Computed values

According to DFT (r2SCAN), LaYAu₂Ga₂ intermetallic (P3̄m1) has an interband contribution to ε2 at 3 eV of 7.8 and an interband contribution to ε2 at 5 eV of 9.3.